DFT results

- CuAgLa2 (space group Pmc2_1), (110) facet, 11.0 Å thick: HSE work function 3.66 eV
- CuAgS6 (space group C2/m), two-dimensional structure, 2-layer: HSE06+D3(BJ) work function 5.40 eV
- Fe3Ge (space group Pm-3m), (311) surface, 4.3 Å film: HSE (remark: doubtful: the cells may differ in a second way, such as a distortion that only some of them made, so their differences needn't come from the stated change) work function 4.37 eV
- ScNbGe (space group P4/nmm), (001) surface, 7.4 Å film: r2SCAN+SOC work function 2.48 eV
- Cu4ScP2, thin (11-20)-oriented layer, ca. 8 Å thick, in the ordered crystal's own setting, outermost Cu sites occupied by Co: LDA work function 4.44 eV
- SnCu3, thin (111)-oriented layer, roughly 9 Å in thickness, outermost Sn sites occupied by Al: LDA work function 4.94 eV
- Ag2Pd (space group I4/mmm), (001) facet, 17.8 Å thick: r²SCAN (remark: doubtful) work function 4.30 eV
- AlPtCa (space group Pbcm), (010) facet, 7.5 Å thick: rev-vdW-DF2 work function 3.49 eV
- PdMnTe2 (space group R3m), two-dimensional structure, thickness 1 layer: r2SCAN+rVV10 (remark: doubtful) work function 5.07 eV
- Zn2Zr4S (space group C2/m), (100) facet, 8.9 Å thick: LDA work function 3.01 eV
- CuAu5, thin (010)-oriented layer, thickness ≈ 8 Å, indexed as {11-20} in the underlying hexagonal cell, Li substituted for the outermost Au: vdW-DF-cx work function 2.65 eV
- Ta3W3Mo (space group R3m), (11-20) surface, 11.3 Å film: GGA-PBEsol work function 4.78 eV
- NiZrB4 (space group Cmmm), (110) facet, 11.2 Å thick: TASK work function 5.02 eV
- Ni6Zn2Ge, (10-10) film, about 12 Å thick (on the ordered crystal's own axes), with Pt for the outermost Ni: HISS work function 5.00 eV
- AgTi3Te6 (space group R-3), (11-20) facet, 9.8 Å thick: HSEsol work function 5.04 eV
- InCu2IrSc4 (space group R-3m), (11-20) facet, 9.3 Å thick: HSE work function 3.59 eV